RbNaThSe3 in P21/m by r2SCAN+rVV10 -> energy above the hull (EAH) 53 meV atom⁻¹, cohesive energy (E_coh) 4.48 eV atom⁻¹, D_calc 5.23 g cm⁻³, energy of formation including the spin-orbit interaction -1.741 eV atom⁻¹
NpLuBa2O6 in #225 by r2SCAN+U -> 6d-projected electron count per Np site in the occupied bands 1.6, neptunium 6d band centre (filled states only, valence band top at zero) -4.21 eV, 5f-projected electron count per Np site in the occupied bands 3.6, neptunium 5f band centre (filled states only, valence band top at zero) -1.90 eV, 2p-projected electron count per O site in the occupied bands 4.9, oxygen 2p band centre (filled states only, valence band top at zero) -3.21 eV